In2GaTe3 (space group P-3m1)
functional: PBEsol
remark: doubtful
density of states within about 0.4 eV of the Fermi level: 0.435 states/eV per atom

Zr2Ti2CrN5 (space group R3m), V_N× defect (next to 6 Ti), 40-atom cell
functional: r2SCAN
density of states within about 0.4 eV of the Fermi level: 0.353 states/eV per atom
spin polarisation near the Fermi level: -5.94 %
net spin moment of the cell: 9.027 μB
largest spin moment on one atom: 2.425 μB

TiIrGe (space group P-62c), V_Ti× defect, 36-atom cell
functional: r2SCAN
density of states within about 0.4 eV of the Fermi level: 0.456 states/eV per atom

Sc4ZrCu (space group P4/mmm), neutral N interstitial, 24-atom cell
functional: PBEsol
density of states within about 0.4 eV of the Fermi level: 1.227 states/eV per atom

CdSiAs2 (space group P-4m2), In_Si defect, 1 in 8
functional: PBEsol
density of states within about 0.4 eV of the Fermi level: 0.256 states/eV per atom

W2Re2SSe7 (space group P1), W_Se× defect (site 3 of 7), 24-atom cell
functional: rVV10
remark: doubtful: the cells may differ in a second way, such as a distortion that only some of them made, so their differences needn't come from the stated change
density of states within about 0.4 eV of the Fermi level: 0.441 states/eV per atom

Ta4NiAl (space group P4/mcc), Ga_Al defect, 1 in 4
functional: r2SCAN
density of states within about 0.4 eV of the Fermi level: 0.677 states/eV per atom

Cd4SnS3Te2 (space group Cm), V_Cd× defect (site 2 of 4), 30-atom cell
functional: PBEsol
density of states within about 0.4 eV of the Fermi level: 0.242 states/eV per atom